Relaxed structures from a DFT study of S on Zn's site at the Zn core of the 30° Shockley partial in ZnS (F-43m)

They can include metastable forms and reference structures, such as a clean host or a free molecule. Learned potentials proposed many of the starting structures, and made any amorphous part.

The defect in the dipole's cell (S289Zn287), relaxed in r2SCAN:
576
Lattice="20.4859 -18.6917 0.9476 19.2474 18.6917 -1.1336 0 0 15.2456" pbc="T T T"
Zn 12.671 9.687 -0.464
Zn 25.897 9.753 -0.531
S 12.696 12.035 -0.462
S 25.891 12.068 -0.49
S 21.546 5.834 -0.362
Zn 17.098 6.574 -0.363
Zn 23.731 6.63 -0.42
S 17.094 8.915 -0.4
S 23.707 8.953 -0.444
Zn 19.295 9.706 -0.395
S 19.314 12.042 -0.38
Zn 14.911 12.805 -0.393
Zn 21.514 12.841 -0.407
Zn 21.609 3.508 -0.275
S 21.558 15.173 -0.345
Zn 17.183 15.938 -0.31
S 17.459 -0.412 -0.056
S 23.994 -0.4 -0.069
Zn 12.996 0.322 -0.05
Zn 19.614 0.388 -0.087
S 21.993 -3.503 0.098
Zn 17.567 -2.739 0.107
Zn 24.184 -2.741 0.107
S 15.399 -3.54 0.195
S 28.785 -3.387 0.243
Zn 15.447 -5.86 0.264
Zn 28.754 -5.769 0.31
S 13.274 -6.688 0.386
Zn 11.043 -2.838 0.452
Zn 31.093 -2.631 0.528
Zn 8.849 -5.868 0.554
S 8.835 -3.557 0.631
S 35.453 -3.548 0.619
Zn 4.513 -2.712 0.739
S 11.027 -0.569 0.728
S 31.337 -0.37 0.683
S 37.82 -0.415 0.744
S 4.603 -0.375 0.847
Zn 8.957 0.39 0.824
Zn 35.64 0.368 0.789
Zn 2.433 0.414 0.905
S 35.766 2.704 0.972
Zn 4.827 3.531 1.077
Zn 31.449 3.514 1.111
S 9.291 2.707 1.154
S 31.441 5.847 1.179
Zn 7.113 6.623 1.23
S 29.23 2.892 1.37
Zn 11.559 3.377 1.426
S 11.553 5.756 1.398
Zn 27.018 6.678 1.352
S 13.774 8.899 1.449
S 27.003 8.987 1.364
Zn 24.806 12.859 1.427
S 18.233 5.818 1.549
S 24.843 5.851 1.483
Zn 13.762 6.545 1.488
Zn 20.427 6.605 1.542
S 20.408 8.936 1.509
Zn 15.981 9.683 1.502
Zn 22.603 9.732 1.467
S 16.009 12.025 1.514
S 22.608 12.06 1.491
Zn 18.215 12.816 1.53
S 16.111 2.697 1.598
S 22.721 2.721 1.644
Zn 18.297 3.485 1.633
Zn 24.884 3.531 1.582
S 18.27 15.153 1.591
Zn 20.476 15.96 1.571
S 20.704 -0.407 1.838
Zn 16.35 0.37 1.835
Zn 22.859 0.402 1.817
S 14.213 -0.437 1.886
S 26.945 -0.448 1.93
S 23.091 -15.942 2.013
Zn 18.713 -15.182 2.049
S 18.68 -3.519 2.022
S 25.309 -3.504 2.05
Zn 20.861 -2.737 1.995
S 18.769 -12.848 2.125
S 25.377 -12.819 2.104
Zn 20.97 -12.057 2.094
S 20.985 -9.721 2.121
Zn 23.189 -8.948 2.121
S 23.173 -6.607 2.094
Zn 25.377 -5.856 2.128
Zn 18.741 -5.848 2.101
Zn 14.289 -2.756 2.101
Zn 27.539 -2.837 2.104
Zn 14.396 -12.08 2.213
S 27.622 -9.714 2.182
Zn 16.579 -8.962 2.175
S 16.554 -6.637 2.168
S 29.852 -6.593 2.229
S 28.83 0.307 2.208
S 14.389 -9.763 2.261
Zn 29.839 -8.957 2.274
Zn 12.172 -5.943 2.306
S 12.161 -3.653 2.315
Zn 9.966 -8.962 2.393
S 9.952 -6.652 2.443
Zn 32.081 -5.862 2.384
S 32.129 -3.522 2.445
Zn 34.359 -2.757 2.529
S 5.583 -3.509 2.63
Zn 7.788 -2.711 2.555
Zn 32.348 0.347 2.628
S 7.826 -0.385 2.702
S 34.541 -0.425 2.686
Zn 38.896 0.391 2.665
S 1.341 -0.393 2.803
Zn 5.685 0.421 2.77
Zn 34.684 3.493 2.887
S 32.499 2.688 2.993
S 5.927 2.754 2.982
Zn 8.18 3.476 3.061
S 8.216 5.831 3.139
Zn 30.343 6.645 3.093
S 10.455 8.926 3.244
Zn 28.148 3.653 3.268
S 28.12 5.947 3.257
Zn 10.445 6.561 3.285
Zn 12.67 9.686 3.346
Zn 25.899 9.753 3.283
S 12.696 12.036 3.347
S 25.894 12.069 3.321
S 12.758 2.66 3.378
S 14.904 5.799 3.406
Zn 17.106 6.579 3.448
Zn 23.73 6.633 3.39
S 17.098 8.918 3.411
S 23.708 8.955 3.368
Zn 19.298 9.707 3.416
S 19.315 12.042 3.431
Zn 14.912 12.805 3.419
Zn 21.516 12.84 3.404
S 25.998 2.744 3.49
Zn 14.956 3.456 3.48
Zn 21.605 3.506 3.545
S 21.546 5.833 3.451
S 21.558 15.172 3.466
Zn 17.183 15.938 3.504
S 19.429 2.712 3.556
Zn 19.606 0.387 3.739
S 11.004 -0.58 3.843
S 17.445 -0.41 3.764
S 23.866 -0.422 3.787
Zn 13.08 0.348 3.758
Zn 21.998 -15.164 3.924
S 21.975 -3.517 3.918
Zn 17.566 -2.737 3.924
Zn 24.165 -2.749 3.95
Zn 25.951 0.451 3.886
S 19.793 -15.965 3.95
S 22.067 -12.827 3.996
Zn 17.674 -12.07 4.038
Zn 24.277 -12.046 4.01
S 24.305 -9.702 4.031
Zn 19.875 -8.955 4.03
S 19.851 -6.622 4.011
S 26.527 -6.578 4.045
Zn 22.046 -5.851 3.997
S 15.397 -3.535 4.013
S 28.757 -3.425 4.038
S 15.479 -12.868 4.108
S 17.678 -9.739 4.076
Zn 26.518 -8.934 4.08
Zn 15.444 -5.857 4.078
Zn 28.745 -5.804 4.119
Zn 13.288 -8.994 4.179
S 13.273 -6.686 4.207
Zn 11.052 -2.832 4.213
S 11.077 -9.733 4.283
Zn 31.025 -2.718 4.333
Zn 8.852 -5.863 4.362
S 8.843 -3.552 4.435
S 35.454 -3.547 4.434
Zn 4.513 -2.713 4.549
S 31.244 -0.389 4.61
S 37.801 -0.414 4.565
Zn 9.05 0.356 4.633
Zn 35.62 0.375 4.602
Zn 29.161 0.597 4.556
S 4.589 -0.378 4.661
Zn 2.425 0.415 4.718
S 35.76 2.707 4.787
Zn 4.827 3.532 4.888
Zn 31.453 3.556 4.893
S 9.32 2.686 4.968
S 31.442 5.869 4.985
Zn 7.115 6.62 5.038
S 29.253 2.829 5.135
Zn 11.575 3.386 5.24
S 11.557 5.764 5.208
Zn 27.017 6.686 5.177
S 27.005 8.993 5.184
Zn 24.81 12.862 5.237
S 24.841 5.865 5.298
Zn 13.766 6.551 5.299
S 13.776 8.904 5.26
S 20.41 8.938 5.321
Zn 15.984 9.685 5.313
Zn 22.605 9.734 5.28
S 16.012 12.027 5.324
S 22.612 12.061 5.301
Zn 18.219 12.817 5.341
S 16.111 2.703 5.414
Zn 18.299 3.486 5.449
Zn 24.881 3.55 5.377
S 18.236 5.82 5.361
Zn 20.428 6.607 5.354
S 18.275 15.154 5.402
Zn 20.481 15.961 5.382
S 22.719 2.726 5.466
S 27.328 -0.353 5.623
Zn 16.322 0.375 5.649
S 14.169 -0.418 5.704
S 20.678 -0.406 5.68
Zn 22.826 0.405 5.693
S 23.091 -15.941 5.824
S 18.674 -3.516 5.843
Zn 20.857 -2.736 5.816
Zn 18.709 -15.179 5.862
S 18.768 -12.846 5.937
S 25.376 -12.819 5.915
Zn 20.969 -12.054 5.906
S 20.988 -9.718 5.933
Zn 23.192 -8.939 5.934
S 23.185 -6.597 5.906
Zn 18.739 -5.845 5.917
Zn 25.39 -5.829 5.938
S 25.349 -3.479 5.855
Zn 14.271 -2.741 5.906
Zn 27.553 -2.698 5.886
Zn 14.4 -12.066 6.022
S 27.623 -9.718 5.992
Zn 16.579 -8.954 5.988
S 16.551 -6.629 5.985
S 29.853 -6.599 6.039
S 14.388 -9.749 6.081
Zn 29.84 -8.964 6.084
Zn 12.161 -5.897 6.109
S 12.131 -3.599 6.109
Zn 9.969 -8.954 6.199
Zn 32.082 -5.869 6.192
S 9.953 -6.643 6.252
S 32.12 -3.519 6.253
Zn 34.357 -2.761 6.338
S 5.59 -3.507 6.437
Zn 7.796 -2.704 6.361
S 7.852 -0.381 6.485
S 34.502 -0.42 6.5
Zn 32.347 0.423 6.514
Zn 38.898 0.392 6.475
S 1.344 -0.392 6.621
Zn 5.711 0.42 6.557
Zn 34.695 3.512 6.698
S 32.489 2.735 6.802
S 5.936 2.754 6.787
Zn 8.19 3.474 6.86
S 8.219 5.831 6.945
Zn 30.347 6.656 6.901
Zn 28.144 3.596 7.039
S 28.141 5.901 7.056
Zn 10.446 6.566 7.095
S 10.456 8.93 7.056
Zn 25.899 9.757 7.1
S 25.893 12.072 7.134
S 12.759 2.678 7.195
S 14.906 5.805 7.218
Zn 23.728 6.636 7.207
S 17.1 8.921 7.221
S 23.708 8.958 7.183
Zn 12.672 9.689 7.157
Zn 19.301 9.71 7.227
S 12.697 12.04 7.157
S 19.32 12.044 7.241
Zn 14.914 12.805 7.228
Zn 21.521 12.843 7.214
S 26.005 2.752 7.284
Zn 14.955 3.463 7.295
S 21.544 5.838 7.267
Zn 17.107 6.583 7.259
S 21.569 15.175 7.275
Zn 17.188 15.939 7.313
S 19.426 2.716 7.374
Zn 21.604 3.512 7.361
Zn 26.172 0.445 7.504
S 10.966 -0.547 7.624
S 17.413 -0.403 7.585
S 24.024 -0.39 7.565
Zn 13.014 0.36 7.589
Zn 19.578 0.39 7.57
Zn 22.001 -15.163 7.735
S 22.004 -3.497 7.727
Zn 17.552 -2.731 7.739
Zn 24.199 -2.727 7.745
S 19.795 -15.964 7.76
S 22.068 -12.826 7.808
Zn 17.68 -12.06 7.85
Zn 24.278 -12.045 7.82
S 24.307 -9.7 7.841
Zn 19.882 -8.945 7.841
S 19.864 -6.611 7.821
Zn 22.06 -5.835 7.806
S 15.376 -3.518 7.826
S 28.75 -3.424 7.832
S 15.481 -12.854 7.919
S 17.685 -9.731 7.887
Zn 26.519 -8.931 7.888
S 26.528 -6.576 7.853
Zn 15.436 -5.842 7.89
Zn 28.742 -5.801 7.924
Zn 13.281 -8.961 7.99
S 13.255 -6.647 8.021
Zn 11.028 -2.758 8.033
S 11.076 -9.724 8.094
Zn 8.851 -5.858 8.171
S 8.839 -3.551 8.245
S 35.455 -3.544 8.24
Zn 31 -2.761 8.152
Zn 4.525 -2.709 8.357
S 31.207 -0.399 8.423
S 37.798 -0.412 8.371
Zn 9.077 0.381 8.436
Zn 35.621 0.38 8.405
S 4.628 -0.373 8.468
Zn 2.457 0.414 8.524
S 35.761 2.711 8.594
Zn 4.836 3.53 8.692
Zn 31.474 3.59 8.722
S 9.31 2.71 8.783
S 31.445 5.892 8.8
Zn 7.116 6.626 8.841
Zn 29.274 0.62 8.903
S 29.258 2.866 8.964
Zn 11.564 3.403 9.046
S 11.556 5.776 9.021
Zn 27.03 6.667 8.973
S 27.012 8.979 8.989
S 24.85 5.858 9.106
Zn 13.766 6.554 9.111
S 13.777 8.906 9.071
S 20.409 8.942 9.134
Zn 15.985 9.685 9.123
Zn 22.603 9.739 9.092
S 16.015 12.027 9.133
S 22.613 12.066 9.115
Zn 24.812 12.867 9.051
S 16.103 2.705 9.229
Zn 24.894 3.54 9.186
S 18.232 5.823 9.174
Zn 20.424 6.611 9.168
Zn 18.222 12.818 9.15
S 18.281 15.154 9.208
Zn 20.488 15.961 9.19
S 22.733 2.723 9.27
Zn 18.291 3.489 9.264
S 27.334 -0.376 9.444
S 14.13 -0.412 9.533
S 20.731 -0.395 9.469
Zn 16.29 0.378 9.477
Zn 22.902 0.4 9.456
S 23.1 -15.941 9.632
S 18.684 -3.506 9.646
Zn 20.87 -2.727 9.62
Zn 18.714 -15.176 9.671
S 18.77 -12.843 9.747
S 25.38 -12.819 9.724
Zn 20.973 -12.051 9.717
S 20.993 -9.714 9.744
Zn 23.196 -8.935 9.744
S 23.191 -6.592 9.716
Zn 18.745 -5.836 9.724
Zn 25.396 -5.826 9.75
S 25.363 -3.475 9.665
Zn 14.254 -2.733 9.728
Zn 27.581 -2.736 9.713
Zn 14.407 -12.048 9.832
S 27.624 -9.712 9.801
Zn 16.585 -8.944 9.796
S 16.555 -6.619 9.789
S 29.852 -6.593 9.85
S 14.39 -9.732 9.883
Zn 29.841 -8.958 9.896
Zn 12.144 -5.855 9.933
S 12.095 -3.546 9.944
Zn 9.97 -8.948 10.012
Zn 32.083 -5.871 10.007
S 9.948 -6.636 10.065
S 32.122 -3.518 10.062
Zn 34.363 -2.765 10.148
Zn 7.806 -2.715 10.173
S 5.595 -3.5 10.252
S 7.907 -0.384 10.299
S 34.51 -0.42 10.301
Zn 32.367 0.427 10.348
Zn 38.923 0.396 10.269
S 1.364 -0.392 10.42
Zn 5.746 0.418 10.374
Zn 34.703 3.518 10.509
S 32.493 2.739 10.614
S 5.937 2.754 10.598
Zn 8.179 3.502 10.667
Zn 30.351 6.665 10.724
S 8.216 5.851 10.756
Zn 28.142 3.613 10.899
S 28.144 5.91 10.872
Zn 10.446 6.573 10.911
S 10.455 8.936 10.87
Zn 25.901 9.752 10.903
S 25.894 12.068 10.945
S 12.736 2.67 11
S 14.899 5.799 11.031
Zn 23.729 6.636 11.01
S 17.097 8.92 11.034
S 23.709 8.958 10.991
Zn 12.672 9.687 10.969
Zn 19.297 9.711 11.04
S 12.699 12.036 10.968
Zn 14.916 12.802 11.038
Zn 21.519 12.845 11.027
S 26.013 2.746 11.097
Zn 14.94 3.454 11.109
S 21.545 5.835 11.073
Zn 17.101 6.581 11.072
S 19.318 12.046 11.055
S 21.567 15.177 11.089
Zn 17.193 15.937 11.119
S 19.429 2.715 11.179
Zn 21.607 3.509 11.162
Zn 26.188 0.441 11.337
S 17.433 -0.403 11.381
S 24.041 -0.392 11.372
Zn 12.959 0.349 11.393
Zn 19.6 0.388 11.352
Zn 22.01 -15.162 11.542
S 22.012 -3.495 11.534
Zn 17.554 -2.731 11.543
S 19.804 -15.96 11.565
S 22.073 -12.824 11.617
Zn 24.283 -12.043 11.63
S 19.868 -6.609 11.629
Zn 22.064 -5.833 11.616
S 15.379 -3.521 11.63
Zn 24.21 -2.729 11.554
S 15.484 -12.85 11.725
Zn 17.684 -12.058 11.661
S 17.688 -9.728 11.694
S 24.309 -9.699 11.652
Zn 19.885 -8.942 11.651
Zn 26.521 -8.929 11.7
S 26.531 -6.573 11.667
Zn 15.439 -5.843 11.697
Zn 28.747 -5.802 11.742
S 28.76 -3.424 11.664
Zn 13.283 -8.958 11.797
S 13.256 -6.645 11.821
S 11.077 -9.717 11.906
Zn 11.025 -2.759 11.888
Zn 8.851 -5.86 11.989
S 35.463 -3.55 12.043
Zn 31.016 -2.755 11.974
S 8.838 -3.551 12.065
Zn 4.524 -2.707 12.172
S 11.051 -0.528 12.195
S 31.227 -0.4 12.231
S 37.837 -0.416 12.161
Zn 9.012 0.405 12.235
Zn 35.674 0.39 12.187
S 4.636 -0.371 12.276
Zn 2.459 0.413 12.335
S 35.774 2.718 12.397
Zn 4.834 3.529 12.506
S 9.284 2.726 12.588
Zn 31.483 3.587 12.554
S 31.447 5.89 12.614
Zn 7.114 6.63 12.658
S 29.267 2.865 12.8
S 11.552 5.765 12.833
Zn 27.024 6.674 12.787
S 27.008 8.984 12.799
Zn 29.336 0.615 12.889
Zn 11.547 3.386 12.857
S 24.845 5.861 12.912
Zn 13.761 6.549 12.925
S 13.775 8.902 12.884
S 20.408 8.939 12.944
Zn 15.982 9.684 12.937
Zn 22.603 9.735 12.902
S 16.011 12.027 12.947
S 22.611 12.063 12.926
Zn 24.809 12.864 12.861
S 16.105 2.698 13.036
Zn 24.887 3.546 12.991
S 18.232 5.82 12.984
Zn 20.425 6.608 12.976
Zn 18.217 12.818 12.963
S 18.274 15.155 13.023
Zn 20.481 15.962 13.003
S 22.729 2.722 13.074
Zn 18.292 3.487 13.07
Zn 22.887 0.398 13.244
S 14.186 -0.427 13.345
S 20.725 -0.4 13.266
S 27.348 -0.373 13.281
Zn 16.327 0.37 13.286
S 23.099 -15.942 13.444
S 18.684 -3.511 13.449
Zn 20.867 -2.731 13.423
Zn 18.724 -15.173 13.478
S 25.38 -12.82 13.535
Zn 20.977 -12.05 13.527
S 23.192 -6.592 13.528
Zn 18.745 -5.841 13.531
S 25.366 -3.474 13.48
Zn 14.271 -2.741 13.547
S 18.775 -12.84 13.557
Zn 14.409 -12.056 13.645
S 20.994 -9.713 13.555
S 27.623 -9.709 13.615
Zn 16.585 -8.95 13.605
Zn 23.198 -8.934 13.556
S 16.557 -6.627 13.595
Zn 25.398 -5.826 13.564
Zn 27.587 -2.736 13.552
S 14.392 -9.741 13.686
Zn 29.839 -8.954 13.712
S 29.852 -6.588 13.668
Zn 9.969 -8.956 13.83
Zn 12.16 -5.898 13.754
Zn 32.086 -5.87 13.818
S 12.127 -3.601 13.774
S 9.951 -6.645 13.879
S 32.135 -3.531 13.869
Zn 34.369 -2.767 13.954
Zn 7.799 -2.71 13.99
S 5.59 -3.503 14.067
S 7.872 -0.379 14.13
S 34.62 -0.436 14.072
Zn 38.909 0.393 14.09
S 1.355 -0.391 14.23
Zn 5.717 0.418 14.206
Zn 32.489 0.39 14.161
Zn 34.71 3.515 14.322
S 32.522 2.729 14.416
S 5.927 2.754 14.416
Zn 8.17 3.498 14.488
Zn 30.346 6.646 14.546
S 8.213 5.847 14.572
Zn 28.148 3.615 14.738
S 28.131 5.917 14.682
Zn 10.445 6.566 14.722
S 10.455 8.93 14.681
S 12.731 2.643 14.809
S 14.896 5.787 14.841
S 25.996 2.768 14.907
Zn 14.936 3.439 14.915
S 19.432 2.714 14.986
Zn 26.116 0.477 15.071
S 19.798 -15.963 15.38
Zn 22.004 -15.164 15.355
S 22.071 -12.826 15.429
Zn 24.282 -12.044 15.442
S 19.859 -6.614 15.44
Zn 22.055 -5.841 15.425
S 15.489 -12.852 15.538
Zn 17.685 -12.06 15.472
S 17.685 -9.731 15.506
S 24.31 -9.699 15.464
Zn 19.882 -8.947 15.462
Zn 26.523 -8.925 15.514
S 26.537 -6.568 15.481
Zn 13.288 -8.995 15.609
S 11.077 -9.733 15.72
